Computed values

[GGA-PBEsol] Ti3Fe2Pd (No. 123): density of states within about 0.2 eV of the Fermi energy = 0.663 states/eV per atom, Hill shear modulus = 74.29 GPa, VRH Young's modulus = 197.5 GPa, elastic stiffness coefficient c11 = 353.8 GPa, elastic stiffness coefficient c12 = 82.31 GPa, elastic stiffness coefficient c13 = 142.1 GPa
[r²SCAN] In2Ga2BAs5 (R3m): density of states within about 0.2 eV of the Fermi energy = 0.030 states/eV per atom
[MS-PBEl] Sc4FeGa, thin (010)-oriented layer, roughly 12 angstroms thick, using the ordered phase's crystallographic axes, outermost scandium atoms replaced by magnesium: density of states within about 0.2 eV of the Fermi energy = 0.998 states/eV per atom
[GGA-PBEsol] GeSiCSn(100) (No. 25), 16.2 Å slab: density of states within about 0.2 eV of the Fermi energy = 0.137 states/eV per atom
[HSE] Rh2ZnIn5 (P42/m), (001) surface, 3.6 Å film: density of states within about 0.2 eV of the Fermi energy = 0.534 states/eV per atom
[r²SCAN] Ba2IrO4 (No. 139): density of states within about 0.2 eV of the Fermi energy = 0.504 states/eV per atom
[HSE] Cd4HgO5 (No. 87): density of states within about 0.2 eV of the Fermi energy = 0.060 states/eV per atom
[mBEEF] HfV2B6 (P6/mmm): density of states within about 0.2 eV of the Fermi energy = 0.371 states/eV per atom
[r²SCAN] Ti2NbCN2 (I4/mmm), (001) surface, 12.8 Å film: density of states within about 0.2 eV of the Fermi energy = 0.326 states/eV per atom
[HSE] BaNi3P2(100) (No. 12), 19.8 Å slab: density of states within about 0.2 eV of the Fermi energy = 0.495 states/eV per atom
[GGA-PBEsol] HfCoNiGa(110) (No. 216), 8.5 Å slab: density of states within about 0.2 eV of the Fermi energy = 0.810 states/eV per atom, maximum local spin moment = 0.000 μB
[GGA-PBEsol] MgNi6Ge6(10-11) (No. 191), 7.6 Å slab: density of states within about 0.2 eV of the Fermi energy = 0.527 states/eV per atom